Computed values

According to PET-OMAD-S (machine-learned potential), the HgZnS2 (1 0 0) surface (#33) (10.2 Å thick) has a γ_surf of 0.31 J/m².

According to DFT-PBEsol, Ba4In3GaBi4 (P3m1) has a hole effective mass mh* harmonically averaged over directions of 0.373 m0 and a ΔE_mix vs. P3m1 BaGaBi and P3m1 BaInBi of 2.985 meV/atom.

At the DFT-PBEsol level, substitutional Ba on the K site in a sheet of KOsOBr4 (1 out of 4) shows an average DOS within approximately ±0.4 eV of the Fermi level of 0.691 states/eV per atom and a largest local spin magnetic moment μ_spin of 0.000 μB.

At the DFT-r2SCAN level, Ti3Cu (#223) shows an a of 4.971 Å.

At the DFT-PBEsol level, P substituting for S (site 5 of 6) in Cd3HgZn2S6 (P3m1) (1 in 18) shows a calculated width of the largest electronic gap close to EF of 0.733 eV and a calculated energy separation between the highest filled and lowest empty states of 0.000 eV.

At the TM level, substitutional Sn on the S site (next to 2 Cu and 2 Ge) in Cu2GeS3 (#44) (1 out of 15) (remark: doubtful: the average over energy may be far from the value at the Fermi level itself, and can even change the other way) shows an average DOS within approximately ±0.4 eV of the Fermi level of 0.185 states/eV per atom.

According to DFT-r2SCAN, K2ZnTe2 (#15) has an a of 10.07 Å, a cell length b of 14.10 Å and a c-axis lattice parameter of 6.946 Å.

According to DFT-PBEsol, substitutional In on the Sn site (site 1 of 2) in SnSi3C2Ge2 (#6) (1 out of 4) has an average DOS within approximately ±0.4 eV of the Fermi level of 0.115 states/eV per atom.

At the rev-vdW-DF2 level, Zr substituting for Y in MgY2Rh4P3 (C222) (1 in 6) (remark: doubtful: it includes the strain energy of another functional's geometry) shows a substitutional energy of 0.80 eV.

At the DFT-PBEsol level, a neutral Y vacancy (next to 1 Ag, 12 Ni and 3 Y) in Y3Ni8Ag (Cm) (36-atom cell) (remark: doubtful: it relaxed to a cell whose proportions differ from the given one's by over 8%) shows an average DOS within approximately ±0.4 eV of the Fermi level of 0.931 states/eV per atom.

According to DFT-HSE06, substitutional Ga on the Ge site in TaGe2 (#153) (1 out of 18) has a substitutional energy of -0.26 eV.

According to DFT-PBEsol, Na2ThAs2 (#164) has a Hill-averaged shear modulus GH of 27.80 GPa, an E_VRH of 69.10 GPa, an elastic constant C11 of 95.94 GPa, an elastic constant C12 of 29.07 GPa and an elastic constant C13 of 27.54 GPa.

According to DFT-r2SCAN, VCo4Al5 (#123) has an a of 2.802 Å and a c-axis lattice parameter of 15.06 Å.

According to DFT-PBEsol, MoNi2Si2 (#127) has an average DOS within approximately ±0.4 eV of the Fermi level of 0.262 states/eV per atom.

According to DFT-HSE06, Si substituting for Al in AlB2N3 (P63mc) (25% Si) has a calculated width of the largest electronic gap close to EF of 2.036 eV, a calculated energy separation between the highest filled and lowest empty states of 1.007 eV, a net spin magnetic moment per cell of 1 μB and a largest local spin magnetic moment μ_spin of 0.140 μB.

According to r²SCAN+rVV10, a neutral Te-on-Sn antisite defect (site 3 of 3) in ZrSn3S7Te (#156) (vs. pure elements, 36 atoms/cell) (remark: doubtful: it includes the strain energy of another functional's geometry) has an E_f of 1.89 eV.

According to DFT-r2SCAN, the BaSrZnAl (11-20) surface (#160) (6.7 Å thick) has a WF of 2.84 eV.

According to HISS, Sr2NiPt5Ga8 (#139) (small pair separation) (remark: doubtful: it includes the strain energy of another functional's geometry) has a defect–defect interaction energy (negative if attractive) of 0.148 eV.

According to r²SCAN+SOC, the Co2AlSi (1 1 0) surface (#123) (3.8 Å thick) (remark: doubtful: it includes the strain energy of another functional's geometry) has a γ_surf of 1.94 J/m².

At the rev-vdW-DF2 level, La2SeS (#123) shows a calculated band gap of 0.00 eV.

According to r²SCAN+D3(BJ), a freestanding sheet of W2Se3Te (#10) (thickness 1 layer) has a hole effective mass mh* harmonically averaged over directions of 0.441 m0.

According to DFT-PBEsol, Y5TiN6 (C2/m) has a bulk modulus B0 of 185 GPa.

According to r²SCAN+D3(BJ), a freestanding sheet of 1T'-WTe2 (#11) (4 monolayers) has a calculated band gap of 0.00 eV. Measurements on WTe2 (1T', 6-layer polytype) find a band gap of 0.06 eV (quantum spin Hall monolayer on bilayer graphene/6H-SiC, ARPES).

According to HSEsol+SOC, the CaCuAs (1 1 0) surface (#109) (7.2 Å thick) (remark: doubtful: this k-mesh is coarse for a metal) has an ionization potential (IP) of 4.38 eV.